We ran G0W0@ωB97X-D3(BJ)//ωB97X-D3(BJ) on gaseous n-C3F7OCH3 (name: heptafluoropropyl methyl ether) and found that its negative of the energy of occupied level 7 relative to vacuum, counted from the highest, degenerate levels grouped is 16.5 eV, its negative of the energy of occupied level 8 relative to vacuum, counted from the highest, degenerate levels grouped is 17.1 eV, its negative of the energy of occupied level 9 relative to vacuum, counted from the highest, degenerate levels grouped is 17.1 eV, its negative of the energy of occupied level 10 relative to vacuum, counted from the highest, degenerate levels grouped is 17.6 eV and its negative of the energy of occupied level 11 relative to vacuum, counted from the highest, degenerate levels grouped is 19.6 eV. When gaseous TaMeCl2 (name: dichloro(methyl)tantalum) is calculated with G0W0@ωB97X-D3(BJ)//ωB97X-D3(BJ) (remark: not checked against measurements; a ground state's spin is unsure), the negative of the energy of occupied level 7 relative to vacuum, counted from the highest, degenerate levels grouped is 13.0 eV, the negative of the energy of occupied level 8 relative to vacuum, counted from the highest, degenerate levels grouped is 14.2 eV, the negative of the energy of occupied level 9 relative to vacuum, counted from the highest, degenerate levels grouped is 14.2 eV, the negative of the energy of occupied level 10 relative to vacuum, counted from the highest, degenerate levels grouped is 22.0 eV and the negative of the energy of occupied level 11 relative to vacuum, counted from the highest, degenerate levels grouped is 24.8 eV. When gaseous CH2C≡CH (name: propargyl radical) is calculated with G0W0@ωB97X-D3(BJ)//ωB97X-D3(BJ) (remark: not checked against measurements), the negative of the energy of occupied level 7 relative to vacuum, counted from the highest, degenerate levels grouped is 18.2 eV, the negative of the energy of occupied level 8 relative to vacuum, counted from the highest, degenerate levels grouped is 22.3 eV, the negative of the energy of occupied level 9 relative to vacuum, counted from the highest, degenerate levels grouped is 23.0 eV and the negative of the energy of occupied level 10 relative to vacuum, counted from the highest, degenerate levels grouped is 25.1 eV. When gaseous As(vinyl) (name: vinylarsenic) is calculated with G0W0@ωB97X-D3(BJ)//ωB97X-D3(BJ) (remark: not checked against measurements), the negative of the energy of occupied level 7 relative to vacuum, counted from the highest, degenerate levels grouped is 14.3 eV, the negative of the energy of occupied level 8 relative to vacuum, counted from the highest, degenerate levels grouped is 15.5 eV, the negative of the energy of occupied level 9 relative to vacuum, counted from the highest, degenerate levels grouped is 15.9 eV, the negative of the energy of occupied level 10 relative to vacuum, counted from the highest, degenerate levels grouped is 17.3 eV, the negative of the energy of occupied level 11 relative to vacuum, counted from the highest, degenerate levels grouped is 18.2 eV and the negative of the energy of occupied level 12 relative to vacuum, counted from the highest, degenerate levels grouped is 19.8 eV. When gaseous Hf(NCO) (name: (isocyanato)hafnium) is calculated with G0W0@ωB97X-D3(BJ)//ωB97X-D3(BJ) (remark: not checked against measurements), the negative of the energy of occupied level 7 relative to vacuum, counted from the highest, degenerate levels grouped is 17.8 eV, the negative of the energy of occupied level 8 relative to vacuum, counted from the highest, degenerate levels grouped is 28.5 eV and the negative of the energy of occupied level 9 relative to vacuum, counted from the highest, degenerate levels grouped is 33.9 eV. We ran G0W0@ωB97X-D3(BJ)//ωB97X-D3(BJ) on gaseous HfHF2 (name: difluorohydridohafnium) (remark: not checked against measurements) and found that its negative of the energy of occupied level 7 relative to vacuum, counted from the highest, degenerate levels grouped is 35.5 eV and its negative of the energy of occupied level 8 relative to vacuum, counted from the highest, degenerate levels grouped is 36.2 eV. We ran G0W0@ωB97X-D3(BJ)//ωB97X-D3(BJ) on gaseous Ru(O2CH)2 (name: bis(formato)ruthenium) (remark: not checked against measurements) and found that its negative of the energy of occupied level 7 relative to vacuum, counted from the highest, degenerate levels grouped is 12.0 eV, its negative of the energy of occupied level 8 relative to vacuum, counted from the highest, degenerate levels grouped is 12.6 eV, its negative of the energy of occupied level 9 relative to vacuum, counted from the highest, degenerate levels grouped is 13.2 eV, its negative of the energy of occupied level 10 relative to vacuum, counted from the highest, degenerate levels grouped is 13.5 eV, its negative of the energy of occupied level 11 relative to vacuum, counted from the highest, degenerate levels grouped is 15.8 eV and its negative of the energy of occupied level 12 relative to vacuum, counted from the highest, degenerate levels grouped is 16.0 eV. We ran G0W0@ωB97X-D3(BJ)//ωB97X-D3(BJ) on gaseous RuHF (name: fluorohydridoruthenium) (remark: not checked against measurements; a ground state's spin is unsure) and found that its negative of the energy of occupied level 7 relative to vacuum, counted from the highest, degenerate levels grouped is 12.5 eV, its negative of the energy of occupied level 8 relative to vacuum, counted from the highest, degenerate levels grouped is 12.9 eV, its negative of the energy of occupied level 9 relative to vacuum, counted from the highest, degenerate levels grouped is 13.6 eV, its negative of the energy of occupied level 10 relative to vacuum, counted from the highest, degenerate levels grouped is 14.8 eV, its negative of the energy of occupied level 11 relative to vacuum, counted from the highest, degenerate levels grouped is 15.9 eV and its negative of the energy of occupied level 12 relative to vacuum, counted from the highest, degenerate levels grouped is 34.8 eV. When gaseous GaH(NMe2) (name: (dimethylamido)hydridogallium) is calculated with G0W0@ωB97X-D3(BJ)//ωB97X-D3(BJ) (remark: not checked against measurements), the negative of the energy of occupied level 7 relative to vacuum, counted from the highest, degenerate levels grouped is 13.9 eV, the negative of the energy of occupied level 8 relative to vacuum, counted from the highest, degenerate levels grouped is 13.9 eV, the negative of the energy of occupied level 9 relative to vacuum, counted from the highest, degenerate levels grouped is 15.1 eV, the negative of the energy of occupied level 10 relative to vacuum, counted from the highest, degenerate levels grouped is 15.5 eV, the negative of the energy of occupied level 11 relative to vacuum, counted from the highest, degenerate levels grouped is 16.3 eV and the negative of the energy of occupied level 12 relative to vacuum, counted from the highest, degenerate levels grouped is 20.1 eV. We ran G0W0@ωB97X-D3(BJ)//ωB97X-D3(BJ) on gaseous MoOCl(NH2) (name: amidochlorooxomolybdenum) (remark: not checked against measurements; a ground state's spin is unsure) and found that its negative of the energy of occupied level 7 relative to vacuum, counted from the highest, degenerate levels grouped is 11.6 eV, its negative of the energy of occupied level 8 relative to vacuum, counted from the highest, degenerate levels grouped is 12.2 eV, its negative of the energy of occupied level 9 relative to vacuum, counted from the highest, degenerate levels grouped is 13.5 eV, its negative of the energy of occupied level 10 relative to vacuum, counted from the highest, degenerate levels grouped is 13.6 eV, its negative of the energy of occupied level 11 relative to vacuum, counted from the highest, degenerate levels grouped is 14.0 eV and its negative of the energy of occupied level 12 relative to vacuum, counted from the highest, degenerate levels grouped is 14.9 eV. We ran G0W0@ωB97X-D3(BJ)//ωB97X-D3(BJ) on gaseous MoO(OMe) (name: methoxooxomolybdenum) (remark: not checked against measurements) and found that its negative of the energy of occupied level 7 relative to vacuum, counted from the highest, degenerate levels grouped is 12.7 eV, its negative of the energy of occupied level 8 relative to vacuum, counted from the highest, degenerate levels grouped is 12.9 eV, its negative of the energy of occupied level 9 relative to vacuum, counted from the highest, degenerate levels grouped is 13.0 eV, its negative of the energy of occupied level 10 relative to vacuum, counted from the highest, degenerate levels grouped is 15.9 eV, its negative of the energy of occupied level 11 relative to vacuum, counted from the highest, degenerate levels grouped is 16.3 eV and its negative of the energy of occupied level 12 relative to vacuum, counted from the highest, degenerate levels grouped is 22.5 eV. When gaseous SiCl2(OMe2) (name: dichloro(dimethyl ether)silicon) is calculated with G0W0@ωB97X-D3(BJ)//ωB97X-D3(BJ), the negative of the energy of occupied level 7 relative to vacuum, counted from the highest, degenerate levels grouped is 13.2 eV, the negative of the energy of occupied level 8 relative to vacuum, counted from the highest, degenerate levels grouped is 14.2 eV, the negative of the energy of occupied level 9 relative to vacuum, counted from the highest, degenerate levels grouped is 15.0 eV, the negative of the energy of occupied level 10 relative to vacuum, counted from the highest, degenerate levels grouped is 15.6 eV, the negative of the energy of occupied level 11 relative to vacuum, counted from the highest, degenerate levels grouped is 15.8 eV and the negative of the energy of occupied level 12 relative to vacuum, counted from the highest, degenerate levels grouped is 17.8 eV. When gaseous BF(OH) (name: fluoro(hydroxo)boron) is calculated with G0W0@ωB97X-D3(BJ)//ωB97X-D3(BJ) (remark: not checked against measurements), the negative of the energy of occupied level 7 relative to vacuum, counted from the highest, degenerate levels grouped is 18.8 eV, the negative of the energy of occupied level 8 relative to vacuum, counted from the highest, degenerate levels grouped is 20.7 eV, the negative of the energy of occupied level 9 relative to vacuum, counted from the highest, degenerate levels grouped is 33.2 eV and the negative of the energy of occupied level 10 relative to vacuum, counted from the highest, degenerate levels grouped is 38.3 eV. When gaseous Co(NO) (name: nitrosylcobalt) is calculated with G0W0@ωB97X-D3(BJ)//ωB97X-D3(BJ) (remark: not checked against measurements; a ground state's spin is unsure; spin-contaminated; lacks the spin-orbit correction), the negative of the energy of occupied level 7 relative to vacuum, counted from the highest, degenerate levels grouped is 10.4 eV, the negative of the energy of occupied level 8 relative to vacuum, counted from the highest, degenerate levels grouped is 10.6 eV, the negative of the energy of occupied level 9 relative to vacuum, counted from the highest, degenerate levels grouped is 11.1 eV, the negative of the energy of occupied level 10 relative to vacuum, counted from the highest, degenerate levels grouped is 11.4 eV, the negative of the energy of occupied level 11 relative to vacuum, counted from the highest, degenerate levels grouped is 14.0 eV and the negative of the energy of occupied level 12 relative to vacuum, counted from the highest, degenerate levels grouped is 15.6 eV. When gaseous VO2(OH) (name: hydroxodioxovanadium) is calculated with G0W0@ωB97X-D3(BJ)//ωB97X-D3(BJ) (remark: not checked against measurements), the negative of the energy of occupied level 7 relative to vacuum, counted from the highest, degenerate levels grouped is 14.4 eV, the negative of the energy of occupied level 8 relative to vacuum, counted from the highest, degenerate levels grouped is 17.6 eV, the negative of the energy of occupied level 9 relative to vacuum, counted from the highest, degenerate levels grouped is 28.3 eV and the negative of the energy of occupied level 10 relative to vacuum, counted from the highest, degenerate levels grouped is 31.2 eV. When gaseous CoO(OH)2 (name: dihydroxooxocobalt) is calculated with G0W0@ωB97X-D3(BJ)//ωB97X-D3(BJ) (remark: not checked against measurements), the negative of the energy of occupied level 7 relative to vacuum, counted from the highest, degenerate levels grouped is 12.5 eV, the negative of the energy of occupied level 8 relative to vacuum, counted from the highest, degenerate levels grouped is 12.5 eV, the negative of the energy of occupied level 9 relative to vacuum, counted from the highest, degenerate levels grouped is 12.6 eV, the negative of the energy of occupied level 10 relative to vacuum, counted from the highest, degenerate levels grouped is 13.0 eV, the negative of the energy of occupied level 11 relative to vacuum, counted from the highest, degenerate levels grouped is 13.5 eV and the negative of the energy of occupied level 12 relative to vacuum, counted from the highest, degenerate levels grouped is 14.0 eV.